Crystal; Symmetry; Theory; Remark; Highest-frequency Γ mode without LO–TO splitting [cm^-1]
Ni2GeSi; Pmn21; SevenNet-0 (machine-learned potential); without LO-TO splitting; 340
NbCo2Al; P4/mmm; PBEsol; without LO-TO splitting; 350
YSc3InN5; Imm2; MACE-MPA-0 (machine-learned potential); without LO-TO splitting; 605
YMn2GeC; Cmcm; PET-OMat-S (machine-learned potential); without LO-TO splitting; 704
ZnSiN2; P3m1; r2SCAN+D3(BJ); without LO-TO splitting; 1034
ScAlSe3; P3m1; MACE-MPA-0+D3(BJ) (machine-learned potential); without LO-TO splitting; 438
BaCoNiAs2; I-4m2; PET-OMat-S (machine-learned potential); without LO-TO splitting; 247
In5As3Sb2; I-4m2; PBEsol; without LO-TO splitting; 208
PdNiGeSi; Pmn21; PET-OMat-S (machine-learned potential); without LO-TO splitting; 327
InGaAlP3; Imm2; PBE; without LO-TO splitting; 416
In2AlNP2; P3m1; PBEsol; without LO-TO splitting; 508
Ca2PtZn; Amm2; PBE; without LO-TO splitting; 204
Ga2AlAsSb2; Imm2; PBE; without LO-TO splitting; 328
Al5GaN6; P31m; MACE-MPA-0 (machine-learned potential); without LO-TO splitting; 717
Cd4HgTe5; I-4; PET-MAD-S 1.6 (machine-learned potential); without LO-TO splitting; 144
Ga3SbS4; I4/mmm; SevenNet-0 (machine-learned potential); without LO-TO splitting; 160